Simulation summary

| crystal | space group | theory | remark | density [g/cm³] | measured |
|---|---|---|---|---|---|
| Ti2Co3Ge2 | R3m | r2SCAN | - | 7.55 | - |
| Ni3Pd13 | Amm2 | r2SCAN | - | 11.3 | - |
| Mo2Cr3C2 | C2/m | r2SCAN | - | 8.41 | - |
| Nb3Cr8Al | P3m1 | r2SCAN | - | 7.41 | - |
| Y12Ni6Te | Im-3 | r2SCAN | - | 5.50 | - |
| Ag5AuF6 | C2/m | r2SCAN | - | 7.87 | - |
| carbon | Fmmm | r2SCAN+rVV10 | elastically unstable | 2.27 | C (phase not stated): density = 2266 kg/m³ |
| La2AgBiS5 | Pnma | r2SCAN | - | 5.82 | - |
| CuAl | P4/nmm | r2SCAN | elastically unstable | 5.67 | CuAl (body-centered orthorhombic): density = 5.13 g/cm³ |
| Ba2Au7Ga | P-4m2 | r2SCAN | - | 11.8 | - |
| BaZnSn2 | Cmcm | r2SCAN | - | 6.27 | - |
| CsSbCl4F2 | P4_2/m | r2SCAN+rVV10 | - | 2.78 | - |
| AgCuO2 | Pmmm | r2SCAN | - | 6.62 | - |
| Y2AlVO6 | P2_1/c | r2SCAN+U | - | 5.44 | - |
| MgIn11 | P4/mmm | r2SCAN | elastically unstable | 6.95 | - |
| C11H11N3O3 | P2_1 | r2SCAN+rVV10 | - | 1.54 | - |
| SrBi2O4 | R-3m | r2SCAN+rVV10 | elastically unstable | 7.08 | SrBi2O4 (C2/m): density = 7.392 g/cm³ (from XRD lattice parameters) |
| BaLaAlSe4 | P2_1/m | r2SCAN+rVV10 | elastically unstable | 5.10 | - |
| GaGeF5 | Immm | r2SCAN | - | 3.98 | - |
| Mn2Fe3Sn(PO4)6 | P1 | r2SCAN+U | - | 3.61 | - |
| RbNaMgP2O7 | Cmc21 | r2SCAN | - | 2.75 | - |
| I-AuBr | I41/amd | r2SCAN+rVV10 | - | 8.34 | AuBr (phase not stated): density = 7.9 g/cm³ |
| CaNi7O12 | Im-3 | r2SCAN+U | - | 5.81 | - |
| Ti4NbMn5 | P4/mmm | r2SCAN | - | 6.66 | - |
| Ba3CaRh2O9 | C2/c | r2SCAN | - | 6.06 | - |
| Ba2YZrO6 | C2/m | r2SCAN | - | 5.75 | - |
| Ga2SnBi | P2_1/m | r2SCAN+rVV10 | elastically unstable | 7.79 | - |
| (H3O)Nd(SO4)2 | P21/c | r2SCAN+rVV10 | - | 3.71 | - |
| SrInSi | C2/m | r2SCAN | - | 4.84 | - |
| LaMn3Rh4O12 | Im-3 | r2SCAN+U | - | 7.05 | - |
| SrYCuTeSe2 | Cmcm | r2SCAN+rVV10 | elastically unstable | 5.48 | - |
| La2MgTiO6 | R-3 | r2SCAN | - | 6.10 | - |